Calculated properties

With r2SCAN+rVV10, we obtain for C12H13NO6 in P-1 a m_h at 2° to [001] of 5.4 m₀, a hole effective mass at 7° from [1−10] of 14 m₀ and a hole effective mass at 24° from [110] of 29 m₀.

Calculations on Rb3NbF7 in Cm with r²SCAN yield a m_h* along b of 48 m₀.

With r²SCAN, we obtain for Mg2TiSiN4 in Pmn2_1 a c-axis hole mass m_h,c of 1.1 m₀, a hole eff. mass (a direction) of 2.4 m₀ and a m_h* along b of 2.4 m₀.

Calculations on Cs3Gd(PO4)2 in P2_1 with r²SCAN yield a m_h* along b of 40 m₀.

With r2SCAN+rVV10, we obtain for Rb(H2)(SeH) in Pmc21 a hole eff. mass (a direction) of 0.57 m₀ and a c-axis hole mass m_h,c of 1.9 m₀.

Calculations on Dy4B4O11F2 in C2/c with r²SCAN yield a hole eff. mass (a direction) of 2.3 m₀, a m_h* along b of 9.6 m₀ and a c-axis hole mass m_h,c of 30 m₀.

With r2SCAN+rVV10, we obtain for RbAgPuCl6 in P-31c a hole effective mass in the ab plane of 12 m₀.

Calculations on monoclinic Li3Fe2(PO4)3 with r2SCAN+U yield a hole effective mass at 4 degrees from the crystallographic a direction of 3.4 m₀, a m* of holes at 4° from the normal to (001) of 4.8 m₀ and a m_h* along b of 32 m₀.

With r2SCAN+rVV10, we obtain for BaYAuTe3 in Cmcm a hole eff. mass (a direction) of 0.18 m₀, a c-axis hole mass m_h,c of 0.70 m₀ and a m_h* along b of 0.87 m₀.

Calculations on Ca3(SO4)3·2H2O in C2 with r²SCAN yield a m_h at 12° to [001] of 7.8 m₀, a hole effective mass at 12° from the normal to the bc plane of 18 m₀ and a m_h* along b of 22 m₀.

With r2SCAN+U, we obtain for α-Co2SiO4 a m_h* along b of 10 m₀, a c-axis hole mass m_h,c of 16 m₀ and a hole eff. mass (a direction) of 25 m₀.

With r2SCAN+rVV10, we obtain for K3NdAc2Te6 in C2/m a hole effective mass at 23° from [101] of 0.61 m₀, a m_h* along b of 0.62 m₀ and a hole effective mass at 19° from [10−1] of 2.1 m₀.

With r2SCAN+rVV10, we obtain for HgCd3Te4 in P-4m2 a hole effective mass in the ab plane of 0.55 m₀ and a c-axis hole mass m_h,c of 0.59 m₀.

With r2SCAN+rVV10, we obtain for C14H10F6N2 in P-1 a hole effective mass at 10° from the b axis of 12 m₀, a hole effective mass at 25° from the normal to the bc plane of 37 m₀ and a m* of holes at 13° from the normal to (001) of 47 m₀.

With r2SCAN+rVV10, we obtain for K2PuO2Cl4 in C2/m a m_h* along b of 1.5 m₀, a m* of holes at 27° from the normal to (001) of 2.4 m₀ and a hole effective mass at 3° from [101] of 6.5 m₀.

Calculations on Bi2B8O15 in P-1 with r²SCAN yield a hole effective mass at 3° from the normal to the bc plane of 0.83 m₀ and a hole effective mass at 2° from the b axis of 5.3 m₀.